DFT results

B3LYP-D4/C-PCM run on fourth transition state in the aqueous cleavage of the B-N bond of B(NH2)(OH)-NHB(NH2)2 (a cluster model of boron nitride) by HF, 3 further explicit waters, etchant at 1 mol/L, associative path; at this point: B-N breaks finished: r(B–N_leaving) = 2.146 angstrom, imaginary frequency magnitude = 258 cm⁻¹